Calculated properties

Calculations on a (110) slab of AgCo in P4/nmm, No. 129 (7.7 Å thick) with PET-OMat-S (machine-learned potential) yield a surface energy σ of 1.24 J/m².
Calculations on a (001) slab of rock salt KCl (12.4 Å thick) with PBE+D3(BJ) (remark: doubtful: it includes the strain energy of another functional's geometry) yield a surface energy σ of 0.23 J/m². Experiment gives it a surface energy of 0.11 J/m² (single crystal, (001) face, 298 K, in air, cleavage).